optB86b-vdW run on GeGaSbSe (space group P3m1), 2D sheet, 2 ML finished: m_h* (harmonic average over directions) = 0.145 m_e
DFT-PBEsol run on ScZr3O (space group Pm-3m) finished: volume per atom = 18.2 Å³ per atom
DFT-HSE06 run on Pb₄Ca₂Se₃S₃ (space group Pmmm) finished: optical absorption threshold at 10 per micron = 2.559 eV, reflectance R at λ = 589 nm = 31.92 %, refractive index at a wavelength of 589 nm = 3.594, imaginary part of the refractive index at 589 nm = 0.102, refractive index at a wavelength of 193 nm = 1.629, imaginary part of the refractive index at 193 nm = 1.864
r2SCAN+D3(BJ) run on Bi₄BaO₆Cl₂ (space group I4/mmm), I atom occupying a Cl lattice site (I_Cl), site fraction 1/4 finished: electronic density of states near the Fermi level (within about 0.4 eV) = 0.129 states/eV per atom